Simulation summary

1. As14 Mo1 O24 in P1, No. 1: a calculation of effective masses (r2SCAN on HSE06's structure, without spin-orbit coupling) (remark: or more) ⟨mh*⟩ 50.00 m₀, largest principal value of the conduction-band effective mass tensor 50 m₀, maximum eigenvalue of the hole effective-mass tensor 50 m₀
2. LiCuGa2Te4 in I-4, temperature: 300, mass of: Li, mass: 107.9: Boltzmann equation in r2SCAN, with Li's mass set to 107.9 share of κ_lat due to interband phonon tunnelling at 300 K (r2SCAN, Boltzmann equation, mass substitution on one element) 1.66 %, four-phonon contribution to the total scattering rate of heat-carrying phonons at 300 K with one element's mass modified (BTE, r2SCAN) 13.0 %, mean free path Λ50 at which the normalized cumulative κ_lat reaches 0.5 (r²SCAN BTE, one element's mass modified, T = 300 K) 143.5 nm, BTE-calculated LTC along the a axis at 300 K using r2SCAN with one element assigned a different mass 4.32 W/(m·K), b-axis lattice thermal conductivity at 300 K (BTE, r2SCAN) with the atomic mass of one element changed 4.32 W/(m·K), lattice thermal conductivity along the c axis at 300 K (BTE, r2SCAN, one element's mass modified) 4.55 W/(m·K)
3. In1 Ni1 Sb1 in F-43m, No. 216: r2SCAN+rVV10, from the optical spectrum Drude plasma energy ħω_p 5.10 eV
4. Cu1 Sb3 Ti2 in P-4m2, No. 115: DFT-PBEsol bulk modulus B 106 GPa